Simulation summary

We ran r2SCAN+rVV10 on the band of the bend of OH bonded to Si (the lower in wavenumber of 2 such; 2 modes per cell) at the reacting site after the step O-H* + SiMe3(OEt) → O-SiMe2(OEt)* + CH4 on amorphous SiO2 with 4.1 OH/nm² (1.5 nm² per periodic cell) (remark: such values missed their lab check in r2SCAN+rVV10; one small patch, and a learned potential made the glass; the product may have lower forms) and found that its harmonic wavenumber (intensity-weighted mean) is 1079 cm-1.

When SiMe3Cl adsorbed on fluorinated α-Al2O3(0001), with 5.1 terminal F and 5.1 bridging F per nm² (coverage 0.73 per nm², intact) is calculated with RPBE-D3//r2SCAN+rVV10 (remark: not checked against measurements), the adsorption energy (negative if bound) is -0.63 eV.

When C migration in bulk Ru is calculated with DFT (r2SCAN) (remark: this method missed its lab check), the migration barrier of the interstitial C is 1.46 eV.

We ran r2SCAN+rVV10//rev-vdW-DF2 on the dissociation of SiH4* into SiH3* and H* on the Si-terminated C54 TiSi2(111) surface precovered with 6.6 I atoms/nm² (slab cell with a surface area of 1.36 nm²) (remark: not checked against measurements; the surface itself rearranges; an adsorbed state may be short-lived) and found that its reaction energy (each species adsorbed separately) is 0.23 eV.

When RhCl(PF3)* → RhCl* + PF3* on Rh(100) is calculated with harmonic transition-state theory on r2SCAN+rVV10//rev-vdW-DF2 (remark: the same calculation in rev-vdW-DF2 missed its lab check on barriers; an earlier saddle may be higher), the log10 of the forward rate constant in s⁻¹ (200 °C) is 12.5, the log10 of the forward rate constant in s⁻¹ (300 °C) is 12.4, the log10 of the forward rate constant in s⁻¹ (400 °C) is 12.4 and the log10 of the backward rate constant in s⁻¹ (300 °C, per site at unit coverages) is 11.3.

When a free-standing 2.33 nm thick (110) film of OsAl in Pm-3m (11 atomic layers, 300 K, current along [1-10]) is calculated with RPBE on rescaled r2SCAN geometries (remark: not checked against measurements), the ballistic conductance per width is 27.7 G₀/nm, the ballistic conductance per cross-sectional area is 0.909 ×10¹⁵ S/m², the ratio to the bulk's ballistic conductance per area is 0.682 and the ratio to the bulk's conductivity (at the same constant relaxation time) is 0.508.

We ran hybrid DFT (HSE06) on the point defect Co_Sn in rutile tin dioxide in P4_2/mnm (net magnetization 3 μB (q = 0), 4 μB (q = -1), metastable geometry for q = 0) (remark: a lower electronic state was found) and found that its mass-weighted displacement ΔQ between the charge states (0/-1) is 1.64 amu^½ Å and its largest displacement of an atom between the charge states (0/-1) is 0.13 Å.

We ran DFT (PBEsol) on the band of the Si-H stretch of SiH bonded to three Si (one mode per cell) at the reacting site after the step SnH4(g) → SnH3* + H* (at the two atoms of one dimer (bare Si and bare Si)) on clean Si(001)-2×1 (2.4 nm² cell) (remark: not checked against measurements; the product may have lower forms) and found that its infrared intensity (per cell, field normal to the surface) is 8.3 km/mol.

We ran r2SCAN with a full core hole on an O atom (neighbours Zn at 1.99 Å (which has 4 O), In at 2.04 Å (4 O), In at 2.10 Å (5 O); 2.31 Å from the defect) at an O vacancy (charge +2; the missing O was bonded to 2 In, 1 Ga and 1 Zn; nearest metals In at 2.3 Å, Zn at 2.4 Å, In at 2.4 Å, Ga at 2.7 Å and Zn at 3.2 Å) in amorphous InGaZnO4 quenched at 3 K/ps (remark: such values missed their lab check; a learned potential made the glass) and found that its shift of the onset of the O K-edge absorption (relative to the same atom without the defect) is -0.94 eV and its shift of the centroid of the O K-edge absorption (relative to the same atom without the defect) is -0.19 eV.

We ran r2SCAN+rVV10 on the reaction N-AlMeCl* + H → N-AlCl* + CH4 (ligand's removal by a hydrogen atom; following N-H* + AlMe2Cl → N-AlMeCl* + CH4; the grafted Al is bonded to one N and one NH2 of the surface) on AlN(10-10) terminated by Al–NH2 and N–H groups (one per surface Al and N, respectively) (A_cell = 0.93 nm²) and found that its zero-point correction to the activation barrier (from the adsorbed state) is 0.04 eV, its zero-point correction to the transition-state energy (relative to the separated reactants) is 0.08 eV, its zero-point correction to the adsorption energy before reaction is 0.04 eV and its zero-point correction to the reaction energy (from the separated reactants to the separated products) is 0.23 eV.

We ran r2SCAN ΔSCF on HSE06+D3(BJ) geometries on a Hf atom (bonded to 6 O at 1.92 to 2.39 Å; 2.5 Å from the defect's centre; 6.1 Å into the amorphous HfO2 from the interface) at an O vacancy (charge +2; 4.2 Å into the amorphous HfO2 from the interface) in a stack of a-HfO2-coated MoS2 monolayer (remark: atoms' shifts narrowly missed their lab check; one small model of the interface; the frozen core made Hf's shifts 21% too large in test molecules) and found that its core-level Hf 4f binding-energy shift (relative to the same atom without the defect) is 0.72 eV.

When the second transition state in the aqueous cleavage of the Si-O bond of SiF3-OAl(OH)2(H2O) (a cluster model of a silicate of Al) by F⁻ (3 further explicit waters, etchant at 1 mol/L, associative path; at this point: H transfer) is calculated with ωB97M-V/SMD//B3LYP-D4, the Si-O Wiberg bond order (bond to the leaving group) is 0.63, the intrinsic atomic orbital charge on the central Si is 2.06 e and the intrinsic atomic orbital charge on the leaving O is -0.94 e.